Calculations on the reaction Ru(CH2CHCH2)* + O* → Ru* + CH2CHCH2O* on Ru(0001) with r²SCAN+rVV10//rev-vdW-DF2 (remark: the same calculation in rev-vdW-DF2 missed its lab check; the saddle is only one stage's, and another may be higher; DFT didn't follow the whole path) yield an activation barrier from the separately adsorbed reactants of 2.22 eV.

With optB88-vdW//rev-vdW-DF2, we obtain for the CH2CHO + O → CHCHO + OH reaction with all species adsorbed on Mo(321) (remark: the same calculation in rev-vdW-DF2 missed its lab check) an activation barrier from the separately adsorbed reactants of 1.42 eV.

Calculations on the CH3C(O)CHCHCHCH + O → CH3C(O)CHCHCHC + OH reaction with all species adsorbed on Rh(211) with r²SCAN+rVV10//rev-vdW-DF2 (remark: the same calculation in rev-vdW-DF2 missed its lab check; the slab's lower magnetic state isn't used) yield an activation barrier from the separately adsorbed reactants of 0.63 eV.

Calculations on the reaction Ir(acac)(CO)2* + O* → Ir(acac)(CO)* + CO2* on Ir(111) precovered with 5.0 O per nm² (1.61 nm² cell, acac: acetylacetonate) with r²SCAN+rVV10//rev-vdW-DF2 (remark: the same calculation in rev-vdW-DF2 missed its lab check on clean surfaces' barriers; the barrier may be too high, as the path starts above the reactants' lowest state; the barrier may be too low, as DFT didn't follow the whole path; DFT didn't follow the whole path) yield an activation barrier from the separately adsorbed reactants of 1.80 eV.